Computed values

Compound & Symmetry & Theory & Result \\
\hline
Sr2ZnAsN & P21/m & r2SCAN & shear modulus G 35.5 GPa; Young's modulus 88.0 GPa; Poisson's ratio ν 0.24; mass per unit volume 4.84 g/cm³; modulus of hydrostatic compression 55.4 GPa; universal elastic anisotropy (A$_U$) 0.26 \\
In$_2$SiF$_8$ & #12 & r2SCAN & r²SCAN energy gap without spin-orbit interaction 2.50 eV \\
Gd6NpO12 & R-3 & r2SCAN & electron effective mass m$_n$* (density of states) 22 m0; effective density of states for electrons at T = 300 K 2.6e+21 cm⁻³; spacing of the two lowest conduction bands in the spin channel of the CBM 0.00 eV; absolute energy difference between the majority- and minority-spin conduction band edges 0.09 eV; density of states effective mass of holes 17 m0; hole effective density of states (Nv) at 300 K 1.8e+21 cm⁻³ \\
FeNiCu & #44 & r2SCAN & ω$_p$ 6.90 eV; r.m.s. Fermi speed 6.57 ×10⁵ m/s; ρ$_0$ × λ 8.05 ×10⁻¹⁶ Ω m²; lowest Drude plasma frequency 6.41 eV; max. plasma freq. 7.60 eV; resistivity scaling figure of merit ρλ for the best axis 5.66 ×10⁻¹⁶ Ω m² \\